DFT results

YNiGe2 (Cmcm) by DFT-LDA -> average DOS within approximately ±0.2 eV of the Fermi level 0.412 states/eV per atom
MgLaCuZn (F-43m), (110) surface, 4.9 Å film by DFT (PBEsol) -> average DOS within approximately ±0.2 eV of the Fermi level 0.859 states/eV per atom
CaZn2GaAl, (100) film, about 10 Å thick ({100} on the underlying tetragonal axes) by DFT-LDA -> average DOS within approximately ±0.2 eV of the Fermi level 0.408 states/eV per atom
Pd2NiAu (P4/mmm, #123), (110) surface, film thickness 7.9 Å by r2SCAN meta-GGA -> average DOS within approximately ±0.2 eV of the Fermi level 0.686 states/eV per atom, spin polarization P close to the Fermi level -63.20 %, largest local magnetic moment (spin contribution) 1.291 Bohr magnetons
Rb3As2 (C2/c, #15) by r²SCAN+SOC -> average DOS within approximately ±0.2 eV of the Fermi level 1.064 states/eV per atom
CoCu5Al4 (C2/m), (010) surface, 4.0 Å film by r2SCAN meta-GGA (remark: doubtful) -> average DOS within approximately ±0.2 eV of the Fermi level 0.485 states/eV per atom
SrSn4 (Cmcm), (110) surface, 4.6 Å film by DFT (PBEsol) -> average DOS within approximately ±0.2 eV of the Fermi level 0.313 states/eV per atom
WTi2SiC4 (P3m1, #156), (11-20) surface, film thickness 8.1 Å by r2SCAN meta-GGA -> average DOS within approximately ±0.2 eV of the Fermi level 0.388 states/eV per atom
Y2IrNi (Amm2, #38) by r²SCAN+rVV10 -> average DOS within approximately ±0.2 eV of the Fermi level 0.602 states/eV per atom, ⟨v_F⟩ 4.066 10⁵ m/s
Sc2SiSe (R-3m, #166), (11-20) surface, film thickness 5.7 Å by r²SCAN+SOC -> average DOS within approximately ±0.2 eV of the Fermi level 0.766 states/eV per atom
Ni5Al (P-62m, #189), (10-10) surface, film thickness 11.2 Å by r2SCAN meta-GGA -> average DOS within approximately ±0.2 eV of the Fermi level 0.970 states/eV per atom, spin polarization P close to the Fermi level -58.02 %, largest local magnetic moment (spin contribution) 0.720 Bohr magnetons
Pd4Ag5 (I4/mmm, #139) by DFT-LDA -> average DOS within approximately ±0.2 eV of the Fermi level 0.403 states/eV per atom